Formula; System; Method; Remark; Energy change from the isolated neutral site and gaseous H₂ to the final state [eV]
oxygen vacancy near the a-Hf₀.₅Zr₀.₅O₂/a-SiO₂ interface; 5.4 Å into the amorphous SiO2 from interface 1, total charge 0, reaction: Si-Si + H2 → Si-H + H-Si; r²SCAN+rVV10; "one path at one site in one model; the products have a lower arrangement; not checked against measurements"; 1.45
O-vacancy defect near the interface of an amorphous HfO₂ film on amorphous SiO₂ (model #2); 2.6 Å into the amorphous HfO2 from interface 1, total charge 0, reaction: the O vacancy + H2 → 2 H on its cations; DFT (r2SCAN); "one path at one site in one model; the products have a lower arrangement; not checked against measurements"; -1.22